compound  symmetry  case  theory  remark  result
tetragonal Ru3Ta3Ni2  P4mm, no. 99  -  DFT (PBEsol)  -  volume 14.3 Å³ per atom
PtSe2  R-3m  sheet, 3 layers  r2SCAN+D3(BJ)  -  IP 5.41 eV
CaLaYAg  P4mm  (110) surface, 10.2 Å film  HSE06 hybrid DFT  doubtful: it includes the strain energy of another functional's geometry  specific surface energy 0.68 J/m²
triclinic LiBaBiI3Cl3  P1, no. 1  -  SevenNet-l3i5 (machine-learned potential)  -  Debye temperature from elastic constants 120.4 K
PtAu7  Fm-3m  neutral Pt vacancy, 32-atom cell, Au-rich  r2SCAN meta-GGA  -  ΔEf 0.79 eV
Sc3RuPt2  -  (10-10)-oriented slab, about 12 Å thick ({211} on the underlying cubic axes), with Ir for the outermost Pt  MS1  -  E_vac − EF 3.56 eV
tetradymite-type Bi2Te2Se  -  Mg substituting for Bi, 1 in 14  DFT-LDA  doubtful: it includes the strain energy of another functional's geometry  substitutional energy -0.71 eV
triclinic InGa3PAs3(010) slab  P1, no. 1  6.0 Å film  DFT-LDA  -  IP 5.32 eV